DFT results

[PBE] TaAlO4 in I41md, (110) facet, 4.6-Å-thick slab: ionization energy = 8.01 eV
[HSEsol] VTaO5 in P21/m, (010) facet, 7.5-Å-thick slab: ionization energy = 7.77 eV
[HSE03] TiHfO4 in I-4m2, (100) facet, 5.9-Å-thick slab: ionization energy = 7.54 eV
[WC] Ga5PAs4 in R3m, (11-20) facet, 6.0-Å-thick slab: ionization energy = 5.01 eV
[LDA] β-GaLiO2, (100) facet, 5.4-Å-thick slab: ionization energy = 6.30 eV
[PBEsol] Cd3SeTe2 in I-4m2, (100) facet, 4.5-Å-thick slab: ionization energy = 5.40 eV
[HSE06@PBE] β-SiC, (110) facet, slab thickness 6.2 Å, H-passivated: ionization energy = 5.77 eV
[PBE+D3(BJ)] 3R-MoSSe in R3m, sheet, 2 layers (remark: doubtful): ionization energy = 5.75 eV
[PBEsol] RuTiTe in F-43m, (110) facet, 6.4-Å-thick slab: ionization energy = 4.04 eV
[rSCAN] YF3 in P-3m1, (10-10) surface, 17.0 Å film: ionization energy = 9.49 eV
[PBE0@PBE] beta-Ge3N4 in P63/m, (0001) surface, 7.7 Å film: ionization energy = 7.17 eV
[WC] Mg3F2Br4 in I4/mmm, (100) facet, 15.4-Å-thick slab: ionization energy = 7.21 eV
[r2SCAN] Al4GaP4As in R3m, (11-20) facet, 7.8-Å-thick slab: ionization energy = 5.86 eV
[HSE06@PBE] TlF-I in P4/nmm, free-standing 2D crystal, 1L nanosheet: ionization energy = 6.58 eV
[PBEsol] GaInS2 in R3m, free-standing 2D crystal, layer count 2 (remark: doubtful): ionization energy = 6.31 eV
[PBEsol] Pb4TeSSe2 in P4mm, (110) facet, 15.4-Å-thick slab: ionization energy = 4.38 eV
[PBE+D3(BJ)] In2TeSe, sheet: ionization energy = 5.21 eV
[revTPSS] InN in F-43m, (110) surface, 3.6 Å film: ionization energy = 5.43 eV
[PBEsol] MgO, (110)-oriented film, thickness t ≈ 7 Å: ionization energy = 4.64 eV
[PBE] GaAs, (10-10)-oriented film, about 10 Å thick, with antimony in place of the outermost arsenic: ionization energy = 3.98 eV
[r²SCANh] zinc-blende SiGe, (110) facet, slab thickness 17.8 Å, H-passivated: ionization energy = 4.84 eV
[LDA] AlSc2N3 in Cmc21, (100) facet, 10.6-Å-thick slab: ionization energy = 3.04 eV
[LDA] Pb3SeTe2 in P-3m1, (10-10) surface, 15.5 Å film: ionization energy = 4.75 eV
[r²SCAN+rVV10] WCu2P2Cl2, V_Cl^0 center in a sheet, calculated in a cell of 28 atoms (remark: doubtful): ionization energy = 4.83 eV